Calculated properties

Task: estimate the r²SCAN result for LiCaCoH6 (F-43m) (+1% biaxial strain in the (110) plane).
Answer: volume 8.7 Å3/atom

Task: estimate the r²SCAN result for monoclinic ordered MgAl1.5Ga0.5O4 (Cm).
Answer: volume 8.7 Å3/atom

Task: estimate the HISS result for Ta3Mo2WB6 (C2).
Answer: volume 10.6 Å3/atom

Q: What does PET-OMAD-S (machine-learned potential) give for orthorhombic In4NP2Bi (Pmm2)?
A: The volume is 25.0 Å3/atom.

Task: estimate the PBEsol result for cubic TaMnIrTl (F-43m).
Answer: volume 15.6 Å3/atom

Q: What does LDA give for Ga2Te5 (C2/m)?
A: The volume is 29.3 Å3/atom.

Q: What does PBEsol give for monoclinic ordered BeSn0.5Ge0.5PAs (C2)?
A: The volume is 19.5 Å3/atom.

Q: What does PET-OMat-S (machine-learned potential) give for tetragonal ScHfZr2 (P4/mmm)?
A: The volume is 23.1 Å3/atom.